Crystal; Space group; System; Functional; Remark; Result
In4SnTe5; I4/mmm, No. 139; (100)-oriented surface, 8.8 Å thick film; r²SCAN; -; N(E) within ~0.2 eV of E_F 0.413 states/eV per atom
SrZrPt2; -; (110)-cut slab, ≈10-Å-thick layer with the outermost Sr substituted by La, indices in the ordered crystal's lattice basis; TASK; -; N(E) within ~0.2 eV of E_F 0.461 states/eV per atom
TiTa6Nb2; P-3m1; -; HSE; -; N(E) within ~0.2 eV of E_F 1.097 states/eV per atom
Hf2CuSi4; Cmcm, No. 63; (001)-oriented surface, 7.3 Å thick film; HSE; -; N(E) within ~0.2 eV of E_F 0.336 states/eV per atom
TaMoS3Te; P2/m, No. 10; 2D form, 1L; MS0; -; N(E) within ~0.2 eV of E_F 0.506 states/eV per atom
Ru3RhAl4; P4/mmm, No. 123; (110)-oriented surface, 4.2 Å thick film; r²SCAN+SOC; -; N(E) within ~0.2 eV of E_F 1.073 states/eV per atom
AlB2-type tantalum diboride; P6/mmm, No. 191; (10-11)-oriented surface, 4.1 Å thick film; GGA-PBEsol; -; N(E) within ~0.2 eV of E_F 0.240 states/eV per atom
Co2Ni8Zn; C2/m, No. 12; (100)-oriented surface, 18.2 Å thick film; HSE; doubtful: the run may have ended in a false, metastable or unconverged electronic or spin state; "N(E) within ~0.2 eV of E_F 0.209 states/eV per atom; spin polarization near the Fermi level -3.27 %"
lithium ozonide; Imm2, No. 44; (010)-oriented surface, 7.5 Å thick film; r²SCAN; -; N(E) within ~0.2 eV of E_F 0.196 states/eV per atom
Sr2Ca2In2N; I41/amd; (110) surface, 5.5 Å film; GGA-PBEsol; -; N(E) within ~0.2 eV of E_F 0.817 states/eV per atom
LaIrGe; P2_13, No. 198; (001)-oriented surface, 9.7 Å thick film; r²SCAN; -; N(E) within ~0.2 eV of E_F 0.589 states/eV per atom
TiMo2Al2; P4/mbm, No. 127; -; r²SCAN+SOC; -; N(E) within ~0.2 eV of E_F 0.322 states/eV per atom
ZrNbSe4; P2/m; sheet, 1 layer; HISS+SOC; -; N(E) within ~0.2 eV of E_F 0.355 states/eV per atom
Ag9Cu; P4/m, No. 83; (110)-oriented surface, 9.0 Å thick film; BEEF-vdW; -; N(E) within ~0.2 eV of E_F 0.299 states/eV per atom
PtAu3; P-6m2, No. 187; (11-20)-oriented surface, 8.4 Å thick film; HSE; doubtful; N(E) within ~0.2 eV of E_F 0.294 states/eV per atom
ZrCoNiSn; F-43m, No. 216; (110)-oriented surface, 6.6 Å thick film; GGA-PBEsol; -; N(E) within ~0.2 eV of E_F 0.793 states/eV per atom